| crystal | symmetry | case | theory | result |
|---|---|---|---|---|
| GaGeO3 | P-31m | at T = 600 K | DFT-r2SCAN | κ_lat (a axis) 13 W m-1 K-1; lattice thermal conductivity along [010] 13 W m-1 K-1; phonon thermal conductivity parallel to c 8.7 W m-1 K-1 |
| Cd3ZnO4 | Cmmm | free carriers (electrons) | HSE06 + spin-orbit coupling | peak thermoelectric power factor per relaxation time at 300 K 1.8 ×10¹⁰ W/(m K² s); peak thermoelectric power factor per relaxation time at 600 K 4.8 ×10¹⁰ W/(m K² s); peak thermoelectric power factor per relaxation time at 900 K 8.7 ×10¹⁰ W/(m K² s) |
| NdAlGe2O7 | P2_1/c | at T = 300 K | DFT-r2SCAN | phonon frequency below which 50% of the heat is carried 61 cm^-1; phonon frequency below which 90% of the heat is carried 131 cm^-1 |
| Zr2Ni7 | C2/m | - | DFT-r2SCAN | electrical resistivity at 300 K 24 μΩ-cm |